Within DFT (r2SCAN), the cubic Sc3ZnC (310) surface in Pm-3m is found to have a specific surface energy of 1.59 J m-2.

Within DFT (r2SCAN), the orthorhombic SrCaPd (001) surface in Pnma is found to have a specific surface energy of 0.55 J m-2.

Within r2SCAN+rVV10, the tetragonal LiNdCl4 (123) surface in I4_1/a is found to have a specific surface energy of 0.39 J m-2.

Within r2SCAN+rVV10, the triclinic TaTe2Cl6 (110) surface in P-1 is found to have a specific surface energy of 0.16 J m-2.

the tetragonal HfZrOs2Ir2Al2 (100) surface in P-4m2 was studied in DFT (r2SCAN) (remark: may be polar), where its specific surface energy equals 2.56 J m-2.

The (110) surface of Cu3Ga2W2O12 in Pn-3 was studied in r2SCAN+U, where its specific surface energy equals 1.46 J m-2.

the rhombohedral Zn3IO6 (21-31) surface in R3 was studied in DFT (r2SCAN) (remark: perhaps lowered by a distortion), where its specific surface energy equals 0.68 J m-2.

Within DFT (r2SCAN), the cubic LiTa3O3 (100) surface in Pm-3m is found to have a specific surface energy of 1.28 J m-2.

the tetragonal CuGa4As3Te2 (001) surface in I-4m2 was studied in r2SCAN+rVV10 (remark: may be polar), where its specific surface energy equals 1.18 J m-2.

the tetragonal La2Lu10Mg9Ga4Ge5Ta2O48 (001) surface in I-4 was studied in DFT (r2SCAN), where its specific surface energy equals 1.50 J m-2.

Within r2SCAN+rVV10, the tetragonal Ba4Y2O5 (001) surface in P4/mmm is found to have a specific surface energy of 0.25 J m-2.

the hexagonal NiRu3 (0001) surface in P6_3/mmc (NSP calculation) was studied in DFT (r2SCAN), where its specific surface energy equals 2.53 J m-2.

the orthorhombic Ta3Ir4Al2Sb3 (100) surface in Fmm2 was studied in r2SCAN+rVV10, where its specific surface energy equals 2.23 J m-2.

the trigonal AlSi2S (0001) surface in P-3m1 was studied in DFT (r2SCAN), where its specific surface energy equals 0.03 J m-2.

Within r2SCAN+D4, the tetragonal Y2O2Te (001) surface in I4/mmm is found to have a specific surface energy of 0.82 J m-2.

the tetragonal Bi3GaMo2O12 (001) surface in P-4 was studied in DFT (r2SCAN), where its specific surface energy equals 0.15 J m-2.